DFT results

[LDA] La2Zn2Cu (C2/m): formation enthalpy = -0.26 eV/atom
[r2SCAN] FeCoNi3 (R3m): formation enthalpy = -0.01 eV/atom
[HSE06] C5FeS5 (#15) (remark: doubtful: it includes the strain energy of another functional's geometry): formation enthalpy = 0.82 eV/atom
[PET-OMat-S (machine-learned potential)] Ga5InP4Sb2 (#25): formation enthalpy = -0.25 eV/atom
[WC] RbPbRhF6 (F-43m): formation enthalpy = -2.01 eV/atom
[vdW-DF2] NaCu2LaP2 (#164): formation enthalpy = -0.77 eV/atom
[PBEsol] Ba2BiTaO6 (#25): formation enthalpy = -2.46 eV/atom
[LDA] Ag2PtI3Br (#38): formation enthalpy = -0.32 eV/atom